DFT results

compound	symmetry	method	bulk modulus [GPa]
CdIn2GeSb2As2	Fmm2	DFT (LDA)	54
AgMo	P2₁/m	DFT (PBEsol)	180
SnCoCl₂F₄	P1̄	DFT (PBEsol)	26
Al₂PtRu	P4/mmm	DFT (PBEsol)	218